Computed values

1. cell of 16 BaO formula units in the NaCl structure with 2 Mg substituting for Ba, one SQS configuration, stress-free cell, SG Cm, axes ordered a ≤ b ≤ c (pseudocubic), single domain, 0 K, fixed strain: r²SCAN+rVV10 with PBEsol's Born charges and ε∞ (remark: this method missed its lab check) average total (electronic + ionic) dielectric constant 26.6, zero-frequency relative permittivity along a 26.7, static dielectric constant along b 26.7, static dielectric constant along c 26.4
2. Cl solute at the Σ9 (114)[1-10] STGB in bcc W, interstitial segregant, 1.17 atoms/nm² of boundary: PBEsol+SOC + Landauer transport (remark: the same calculation in r2SCAN missed its lab check on pure metals' clean boundaries; may not be converged) RA_doped − RA_clean 0.14 fΩ m², specific resistance 1.74 fΩ m², ⟨R⟩, average electron reflection probability 58.4 %, Landauer conductance per unit area 0.3360 ×10¹⁵ S/m²
3. beta-trisilicon tetranitride, Hg on the Si site, charge +1, spin 3/2, about C1 symmetry, nucleus: N with 2 Si at 1.74 Å and 1 Hg at 2.13 Å, with the most spin: HSE (remark: the ground state is unsure) ¹⁴N A-tensor eigenvalue of smallest magnitude 1.40 MHz, ¹⁴N A-tensor eigenvalue of intermediate magnitude -2.21 MHz, principal ¹⁴N hyperfine coupling constant of largest magnitude 34.3 MHz, core contribution to A_iso(¹⁴N) -13.2 MHz
4. initially clean Cu2O(111) with 2.4 adsorbed HCl molecules per nm², in-plane supercell area: 1.24 nm2: r²SCAN+rVV10 (remark: a rebuilt layer, which a real surface needn't reach) shift of the vacuum level from the unmodified surface, relative to the potential deep in the slab -0.25 eV
5. hydroxylated (0001) surface of hexagonal La2O3 with 10.0 OH groups per nm², surface O atom (bonded to 2 H and 2 La; donating 2 H bonds to O; 0.3 Å above the adsorbate-free surface's top heavy atom) beside intact adsorbed hexafluoroacetylacetone (enol), areal coverage of 0.83 per square nanometer: r²SCAN ΔSCF on r²SCAN+rVV10 geometries (remark: its lab check passed, but had no case like this; one of several forms of this termination; the surface is metastable, as it has a lower form; the substrate's O line converged slowly; a bond of the surface opens) O 1s CLS in the initial-state approximation, relative to the substrate peak 2.53 eV
6. lead zirconium oxide (PbZrO3) (Pbam, No. 55), Co on the Pb site, 4g Wyckoff position, first shell of 4 oxygen atoms at an average distance of 2.50 Å, atoms exchanged with pure elemental reservoirs: r²SCAN with HSE06 band edges (remark: not checked against measurements) formation energy for EF in the middle of the band gap 1.47 eV, stable charge state q at midgap EF 0.00 e
7. HCHO* → HCO* + H* on Ru(0001) precovered with 2.9 CH2CHCH2/nm², periodic surface cell of 1.02 square nanometres: rev-vdW-DF2 (remark: this method missed its lab check on clean surfaces' barriers; an adsorbed state may be short-lived) reverse activation energy relative to the separately adsorbed products 0.54 eV
8. the aqueous oxidation of the Si-H bond of Si(OH)-H on an edge of a ten-atom cage cut from silicon and capped with H, as on a (100) face (a cluster model of silicon) by H2O2 with F⁻, 3 further explicit waters, etchant at 1 mol/L, its parts already together, multistep oxidation: ωB97M-V/C-PCM//B3LYP-D4 (remark: this method missed its lab check) free energy of the pre-reaction complex with respect to the isolated reactants at 25 °C 13.2 kJ mol⁻¹, Gibbs free energy of the first transition state (Si-O bond formation and H transfer) relative to the separated reactants at 25 °C 47.3 kJ mol⁻¹, G(adduct intermediate) − G(separated reactants) at 25 °C 38.9 kJ mol⁻¹, TS2 free energy relative to the sum of the isolated reactants (H-O forms as Si-H and O-O break with H transfer, T = 25 °C) 86.6 kJ mol⁻¹, ΔGPC relative to isolated reactants (T = 25 °C) -427.4 kJ mol⁻¹
9. HF2⁻-induced splitting of Si(OH)2F-OSi(OH)3 (SiO2 model cluster) at its Si–O bond under aqueous conditions, 4 extra explicit H2O, [etchant] = 1 M, associative pathway: ωB97M-V/C-PCM//B3LYP-D4 (remark: this method missed its lab check; the vibrations don't confirm a saddle) ΔG‡ at 25 °C (maximum rise in G from the reactants or any prior minimum) 28.6 kJ mol⁻¹, common logarithm of the transition-state theory (TST) rate per bond per second in 1 molar etchant at 25 °C 7.8
10. non-crystalline In-Zn oxide of metal composition In:Zn = 1:2, Zn atom (bonded to 4 O; 3.22 Å from the defect) (the lower in coupling of 2 such) at an O vacancy (charge 0; the missing O was bonded to 2 In and 2 Zn; nearest metals In at 1.7 Å, Zn at 2.1 Å, Zn at 2.4 Å, In at 2.6 Å and Zn at 3.2 Å): HSE06 on r²SCAN geometries (remark: such values missed their lab check; a learned potential made the glass; it may ionize in a larger cell; the sign means little, as η is near 1) electric quadrupole interaction constant C_Q(⁶⁷Zn) -19.6 MHz
11. diamond (carbon), Mg–O defect pair (Mg_C–O_C), charge -1, spin 1/2, about Cs symmetry, nucleus: C with 4 C at 1.53 to 1.55 Å, 2.32 Å from the atom with the most spin, mean of 2 alike: DD-PBE0 on HSE06 geometries carbon-13 contact hyperfine coupling 42.9 MHz, dipolar ¹³C hyperfine coupling constant T (A∥ = a_iso + 2T) 4.88 MHz, net spin within the atom's Voronoi cell 0.041 electrons
12. ordered Ga0.75Al0.25P (P-43m, No. 215), Pt interstitial defect, alloy with an ordered atomic arrangement: HSE (remark: a lower state may be missing; this method missed its lab check on levels) PL band width W(300 K) for electron capture by the +1 state 0.30 eV